Calculated properties

* iridium monoboride, thin film exposing the (11-20) face, t ≈ 14 Å, outermost Ir atoms replaced with Ru: DFT (PBEsol) nearest-neighbor distance averaged over all atoms 2.141 angstrom, separation of the outermost nuclei along the surface normal 11.68 angstrom, separation between a replacement atom and the closest atom in the rest of the thin film 2.020 angstrom
* (110) barium vanadium sulfide surface (C222₁), t_film = 5.7 Å: DFT (r2SCAN) nearest-neighbor distance averaged over all atoms 2.422 angstrom, slab thickness between the outermost nuclei 3.450 angstrom, minimum atomic pair distance r_min 2.159 angstrom
* (110) YLuS₃ surface (Cmcm), t_film = 7.1 Å: hybrid DFT (HSE06) nearest-neighbor distance averaged over all atoms 2.554 angstrom, slab thickness between the outermost nuclei 6.224 angstrom, minimum atomic pair distance r_min 2.533 angstrom
* Mg₂SeI₂ (R-3m), nanosheet, 2-layer slab: HSE06+D3 nearest-neighbor distance averaged over all atoms 2.815 angstrom, separation of the outermost nuclei along the surface normal 16.63 angstrom, avg. interlayer spacing 10.14 angstrom
* SrPt2CuSi2, (10-10) film, about 11 Å thick (on the ordered crystal's own axes), with Pd for the outermost Pt: DFT (PBEsol) nearest-neighbor distance averaged over all atoms 2.533 angstrom, separation of the outermost nuclei along the surface normal 9.449 angstrom, separation between a replacement atom and the closest atom in the rest of the thin film 2.279 angstrom
* YGeS (I4/mmm), (100) surface, 5.6 Å film: DFT (r2SCAN) nearest-neighbor distance averaged over all atoms 2.636 angstrom, slab thickness between the outermost nuclei 4.064 angstrom, minimum atomic pair distance r_min 2.461 angstrom
* (001) Cu₂HfSSe₂ surface (C2/m), t_film = 13.3 Å: hybrid DFT (HSE06) nearest-neighbor distance averaged over all atoms 2.411 angstrom, slab thickness between the outermost nuclei 12.26 angstrom, minimum atomic pair distance r_min 2.354 angstrom
* (100) BaAgGa₃ surface (I4mm), t_film = 9.0 Å: DFT (r2SCAN) nearest-neighbor distance averaged over all atoms 2.791 angstrom, slab thickness between the outermost nuclei 6.970 angstrom, minimum atomic pair distance r_min 2.561 angstrom
* (110) chalcopyrite GaAlAs₂ surface, t_film = 10.0 Å: hybrid DFT (HSE06) nearest-neighbor distance averaged over all atoms 2.441 angstrom, slab thickness between the outermost nuclei 8.483 angstrom, minimum atomic pair distance r_min 2.418 angstrom
* (0001) rhodium metal surface (R-3m), t_film = 6.5 Å: DFT (r2SCAN) nearest-neighbor distance averaged over all atoms 2.638 angstrom, slab thickness between the outermost nuclei 4.266 angstrom, minimum atomic pair distance r_min 2.638 angstrom
* FrPbBi (Imm2), (010) surface, 7.2 Å film: hybrid DFT (HSE06) nearest-neighbor distance averaged over all atoms 3.408 angstrom, slab thickness between the outermost nuclei 6.189 angstrom, minimum atomic pair distance r_min 3.023 angstrom
* Zr4AuAs (P4/mcc), (101) surface, 4.2 Å film: DFT (r2SCAN) nearest-neighbor distance averaged over all atoms 2.778 angstrom, slab thickness between the outermost nuclei 2.866 angstrom, minimum atomic pair distance r_min 2.712 angstrom